First-principles data

Within r²SCAN, cadmium telluromolybdate (CdMoTeO6) (P-421m, tetragonal) is found to have a ρ of 5.62 g/cm³, an energy relative to the most stable decomposition products of 0 meV atom⁻¹ and an atomization energy per atom of 4.53 eV atom⁻¹. In experiments on CdMoTeO6 (P-421m), the density is 5.59 g/cm³ (tetragonal, directly measured density). RhCdSn (F-43m, cubic) was studied in r²SCAN, where its ρ equals 8.91 g/cm³, its energy relative to the most stable decomposition products equals 71 meV atom⁻¹, its atomization energy per atom equals 3.53 eV atom⁻¹ and its density of states at the Fermi level equals 0.51 per eV per atom. Pd3AuS4 (Cmmm, orthorhombic) was studied in r²SCAN, where its ρ equals 6.83 g/cm³, its energy relative to the most stable decomposition products equals 22 meV atom⁻¹, its atomization energy per atom equals 3.80 eV atom⁻¹ and its density of states at the Fermi level equals 0.29 per eV per atom. boric oxide (B2O3) (Cmcm, orthorhombic) was studied in r²SCAN, where its ρ equals 2.32 g/cm³, its energy relative to the most stable decomposition products equals 35 meV atom⁻¹ and its atomization energy per atom equals 6.69 eV atom⁻¹. Experiment gives B2O3 (amorphous) a density of 1.8 g/cm³ (ambient conditions). Experiment gives B2O3 (phase not stated) a cohesive energy of 6.5206 eV per atom (298 K, standard enthalpy of atomisation). Within r2SCAN+U, MgTi2O4 (I41/a, tetragonal) is found to have a ρ of 3.89 g/cm³ and an energy relative to the most stable decomposition products of -13 meV atom⁻¹. As measured, MgTi2O4 (spinel, Fd-3m) has a density of 4.05 g/cm³ (pycnometry). Within r2SCAN+U, La2WO6 (P-62c) is found to have a ρ of 6.95 g/cm³. PbMn13SeS13 (P1) was studied in HSE06, where its ρ equals 4.55 g/cm³ and its energy relative to the most stable decomposition products equals 81 meV atom⁻¹. Ag20Bi3RhF32 (I-42m, tetragonal) was studied in r²SCAN, where its ρ equals 7.12 g/cm³, its energy relative to the most stable decomposition products equals 43 meV atom⁻¹ and its atomization energy per atom equals 3.23 eV atom⁻¹. Within r²SCAN, Ni2Cr3O12 (P21/c, monoclinic) is found to have a ρ of 3.55 g/cm³, an energy relative to the most stable decomposition products of 74 meV atom⁻¹ and an atomization energy per atom of 4.66 eV atom⁻¹. Within r2SCAN+rVV10, PbTb2I2 (P-3m1) is found to have a ρ of 7.27 g/cm³ and an energy relative to the most stable decomposition products of -30 meV atom⁻¹. Within r²SCAN, ZrNi4P2 (P42/mnm, tetragonal) is found to have a ρ of 7.64 g/cm³, an energy relative to the most stable decomposition products of -20 meV atom⁻¹, an atomization energy per atom of 5.29 eV atom⁻¹ and a density of states at the Fermi level of 0.82 per eV per atom. IrPb (P63/mmc) was studied in r²SCAN, where its ρ equals 15.76 g/cm³, its energy relative to the most stable decomposition products equals 202 meV atom⁻¹, its atomization energy per atom equals 4.75 eV atom⁻¹ and its density of states at the Fermi level equals 0.43 per eV per atom.